Simulation summary

formula & case & functional & remark & result \\
\hline
the aqueous cleavage of the In-O bond of In(OH)2(H2O)-OIn(OH)2(H2O) (a cluster model of In2O3) by H2SO4 & 3 further explicit waters, etchant at 1 mol/L, its parts already together, a path on which the metal first binds the new group & ωB97M-V/C-PCM//B3LYP-D4 & this method missed its lab check; the metal has fewer neighbors than in many solids, so may react far more easily than its film; the metal may hold too few waters; ωB97M-V's barriers on metals are below measured ones; forms with a further bridge, which can be much lower, were left out & Gibbs free energy of activation ΔG‡ at 25 °C for the greatest climb from the reactants or any previously reached minimum 50.9 kJ mol⁻¹; log10 of the reaction rate per bond in 1/s from the Eyring equation at 25 °C with the preassociated etchant complex at 1 M 3.9 \\
the aqueous cleavage of the Si-N bond of Si(NHSiH3)(OH)2-NHSiH3 (a cluster model of silicon nitride) by HF2⁻ with NH4⁺ & 3 further explicit waters, etchant at 1 mol/L, its parts already together, a second alternative to the lowest path found, associative path & r²SCAN-D4/SMD//B3LYP-D4 & this method missed its lab check; ωB97M-V's Si-N barriers are far below those from measured etch rates & Gibbs free energy of activation ΔG‡ at 25 °C for the greatest climb from the reactants or any previously reached minimum 50.4 kJ mol⁻¹ \\